Computed values

Formula  Space group  Method  Result
La5Ru2Pd  I4/mcm, no. 140  DFT (r2SCAN)  interband ε2 (0.5 eV) 101; interband ε2 (0.75 eV) 60; interband ε2 (1 eV) 49; interband ε2 (1.25 eV) 35; interband ε2 (1.5 eV) 30; interband ε2 (2 eV) 24
NbON  P2_1/m, no. 11  DFT (r2SCAN)  field gradient Vzz (Nb) 4.05 ×10²¹ V/m²; field gradient's asymmetry (Nb) 0.42; quadrupole coupling size (Nb) 31.4 MHz; highest NQR line (Nb) 5.15 MHz; field gradient Vzz (O) -1.81 ×10²¹ V/m²; field gradient's asymmetry (O) 0.24
Ba2AlSbS5  Pnma, no. 62  r²SCAN+rVV10  electrons per atom (filled shells, Ba 5p) 6.0; band centre from the valence band top (filled shells, Ba 5p) -11.93 eV; electrons per atom (filled shells, Al 3p) 1.8; electrons per atom (filled shells, Sb 5s) 1.8; band centre from the valence band top (filled shells, Sb 5s) -7.64 eV; electrons per atom (filled shells, Sb 5p) 2.4
BaPtAl  Pnma, no. 62  DFT (r2SCAN)  states at the Fermi level 0.61 per eV per atom
CsNa2BiBr6  R3  hybrid DFT (HSE06)  calculated band gap 4.39 eV
C18H10S2  P21/c  r²SCAN+rVV10  mean electron mass 3.40 m_e
Na4BiPu3S8  R-3m  DFT (r2SCAN)  site moments (Pu) 4.75 μB
HfCu2P2  P-3m1  DFT (r2SCAN)  interband ε2 (0.5 eV) 12; interband ε2 (0.75 eV) 19; interband ε2 (1 eV) 24; interband ε2 (1.25 eV) 22; interband ε2 (1.5 eV) 18; interband ε2 (2 eV) 14